Computed values

RbCu4P2 (R-3m); DFT-r2SCAN; average volume per atom 17.2 A^3/atom